DFT results

formula	space group	theory	remark	net magnetic moment μ [μB per atom]
Mn2TaN3	Cmc21	r²SCAN	-	0.0
Al1 Au2 Hf3 Os1	Cmcm	r²SCAN	-	0.0
B8 Hf5 In2	P-6m2	GGA-PBEsol	-	0.0
He1 Lu12 N6	P-6m2	r²SCAN	the magnetic order is undecided	0.1
C1 Co7 Cs15 K1 Li16 O32	P1	r2SCAN+U	-	0.1
PdPt3Sn4	P-3m1	r²SCAN	-	0.0
As4 Na2 Sn2 Zn1	P-4m2	r2SCAN+rVV10	-	0.0
zinc pyroarsenate (Zn₂As₂O₇)	C2/c	r²SCAN	-	0.0
Ge2 I6 Zn1	Pm	r²SCAN	-	0.0
Cu4 Hf3 Sn4	I-42m	r²SCAN	-	0.0
Cs4CuCl5	Pm	r²SCAN	-	0.0
Hf1 La1 O6 Ta1	P2₁2₁2₁	r²SCAN	-	0.0
Mg1 Nd2 Pd2	P4/mbm	r²SCAN	4f moments left out	0.0
CsSn2Ge3	C2/m	r²SCAN	-	0.0
H12 Pd4 Sr3	P-6m2	r²SCAN	-	0.0
Ca2 Fe10 O17	P321	r2SCAN+U	-	0.0